1. diamond cubic Si in Fd-3m, Au on Si's site next to In on Si's site, charge +1, spin 1/2, about Cs symmetry, nucleus: Au with 3 Si at 2.40 to 2.43 Å and 1 In at 2.73 Å, part of the defect, 2.4 Å from the atom with the most spin: PBEsol on HSE06 geometries (remark: transition-metal guests' couplings missed their lab check) ¹⁹⁷Au isotropic hyperfine coupling constant -11.2 MHz, ¹⁹⁷Au anisotropic hyperfine coupling b (A_∥ = a + 2b) 11.7 MHz